Computed values

[r2SCAN+rVV10] a vacancy of Pd in free-standing monolayer PdSe2 (pentagonal) (remark: such values missed their lab check): (0/+) donor level above the valence band = -0.31 eV, (0/+) donor level below the conduction band = 1.92 eV, (+1/0) charge transition level relative to the vacuum level = -5.92 eV, (−/0) acceptor level above the valence band = 0.99 eV, (−/0) acceptor level below the conduction band = 0.62 eV, (0/-1) charge transition level relative to the vacuum level = -4.62 eV